Li2CrBr4 (C2/m) (+1.6% biaxial strain in the (010) plane) was studied in vdW-DF-C09, where its largest local magnetic moment (spin contribution) equals 3.708 Bohr magnetons.
Within HSE06 hybrid DFT, trigonal V2CrS4Se2 (P3m1) is found to have a largest local magnetic moment (spin contribution) of 1.120 Bohr magnetons.